Computed values

compound	symmetry	system	method	remark	result
(110) As4CaIn2Sr2 surface	C2/m	8.1 Å thick film	LDA	doubtful: it includes the strain energy of another functional's geometry	E_surf 0.8 J m-2
BaIrP	P213	Se substituting for P, 1 in 8	PBEsol	-	N(E) within ~0.4 eV of E_F 0.275 states/eV per atom
Ba2NiSi3	P-62m	Ga_Si defect (site 1 of 2), 1 of 18 replaced	r2SCAN	-	lattice parameter a 11.46 angstrom; cell parameter along the c axis 3.897 angstrom; mean distance between the dopant and its 4 nearest neighbours 2.531 angstrom; volume change per atom 0.561 %
Mg3Y3CuZnGa	P3	neutral Y interstitial, 27-atom cell	PBEsol	-	N(E) within ~0.4 eV of E_F 0.673 states/eV per atom
TiPt8	I4/mmm	Au substituting for Ti, 20% Au	r2SCAN	-	N(E) within ~0.4 eV of E_F 0.915 states/eV per atom
P4W	C2/c	Te_P defect (next to 2 P and 2 W), 1 of 24 replaced	HSE06	doubtful: it includes the strain energy of another functional's geometry	ΔE_sub 2.6 eV
Co2Fe4Mn	R3m	-	r2SCAN+rVV10	doubtful: it includes the strain energy of another functional's geometry	formation energy 0.1 eV atom⁻¹
As4GeS3Y8	R-3m	neutral v_S defect, 32-atom supercell, referenced to the pure elements	LDA	doubtful: it includes the strain energy of another functional's geometry	ΔE_f 5.2 eV
RbSTl	C2/m	neutral v_Rb defect, 36-atom supercell, referenced to the pure elements	vdW-DF3-opt2	doubtful: it includes the strain energy of another functional's geometry	ΔE_f 2.6 eV
Ni2PdSc3	P4/mmm	-	PBEsol	-	N(E) within ~0.4 eV of E_F 0.679 states/eV per atom
h-yttrium indate	-	Ta_Y defect (site 2 of 2), 1 of 6 replaced	PBEsol+SOC	doubtful	cell spin magnetic moment 0.244 μ_B; largest single-site spin moment (m_max) 0.020 μ_B
Ag8Cr	I4/mmm	neutral v_Ag defect (next to 10 Ag and 2 Cr), supercell of 27 atoms, under chromium-rich conditions	MACE-MPA-0 (machine-learned potential)	-	ΔE_f 1.1 eV
Gd2GeO5	P21/c	Rh_Ge defect, 1 of 4 replaced	HSE06	doubtful	computed largest spacing between adjacent energy levels near the Fermi level 2.366 eV
BMg2Ni3	R-3m	Al_Ni defect, 1 of 12 replaced	MS-PBEl	doubtful: it includes the strain energy of another functional's geometry	ΔE_sub 0.1 eV
Na6CdGe2	C2/m	-	vdW-DF-cx	doubtful: it includes the strain energy of another functional's geometry	formation energy -0.1 eV atom⁻¹
CCeCr2Si2	P4/mmm	neutral Si_C defect, 24-atom supercell, referenced to the pure elements	r2SCAN	-	ΔE_f 1.8 eV